Calculations on a free-standing slab model of the anatase (I41/amd) TiO2 (101) surface containing 6 cation layers (2×1 cell, bare, doped with 1 N for O and 1 F for O per 39 Å² cell, dopants in the second cation layer) with r2SCAN+rVV10 (remark: not checked against measurements) yield a shortest interatomic distance between N and F of 2.57 Å and an average change in bond vectors far from the dopants of 0.02 Å.